Calculated properties

Within LDA, LuPd₂ [I4/mmm, #139] (remark: doubtful) is found to have an avg. Fermi velocity v_F of 3.931 10⁵ m/s.
Within LDA+SOC, CuZr [Pm-3m] (+2% biaxial strain in the (111) plane, other dimensions held) is found to have an avg. Fermi velocity v_F of 2.861 10⁵ m/s.
Within GGA-PBEsol, AgCuIn [R3m] is found to have an avg. Fermi velocity v_F of 10.69 10⁵ m/s.
TiNbN₂ [P4/mmm, #123] was studied in rev-vdW-DF2 (remark: doubtful), where its avg. Fermi velocity v_F equals 7.419 10⁵ m/s.
Ti₂Se [P3̄m1, #164] was studied in MS2, where its avg. Fermi velocity v_F equals 1.944 10⁵ m/s.
TiNbRu₂ [Fm3̄m, #225] was studied in PW91, where its avg. Fermi velocity v_F equals 3.393 10⁵ m/s.
L12 Pd₃Au [Pm3̄m, #221] was studied in PW91 (remark: doubtful), where its avg. Fermi velocity v_F equals 2.464 10⁵ m/s.
Within WC, γ-TiH [P4₂/mmc, #131] (under biaxial strain of -2.4% in the (001) plane) is found to have an avg. Fermi velocity v_F of 2.540 10⁵ m/s and a half-trace of the in-plane stress tensor (compression negative) of -5.192 GPa.
AuIn [P4/mmm, #123] was studied in GGA-PBEsol (remark: doubtful), where its avg. Fermi velocity v_F equals 9.529 10⁵ m/s.
NiBNP [P6̄m2, #187] was studied in rev-vdW-DF2 (remark: doubtful), where its avg. Fermi velocity v_F equals 2.846 10⁵ m/s.
Within GGA-PBE, cubic ReO₃ (+1% axial strain in the [001] direction) is found to have an avg. Fermi velocity v_F of 8.462 10⁵ m/s, a total energy per atom referenced to zero strain of 2.504 meV/atom and a σ (uniaxial, tension positive) of 5.782 GPa.
Within GGA-PBEsol, ordered MnSe₀.₅Te₀.₅ [P3m1, #156] (remark: not the ground state) is found to have an avg. Fermi velocity v_F of 1.446 10⁵ m/s, a polycrystalline shear modulus in the Voigt-Reuss-Hill approximation of 7.67 GPa, an isotropic Young's modulus in the Voigt–Reuss–Hill (VRH) scheme of 21.91 GPa, an elastic stiffness coefficient c11 of 61.23 GPa, an elastic stiffness coefficient c12 of 46.61 GPa and an elastic stiffness coefficient c13 of 42.13 GPa.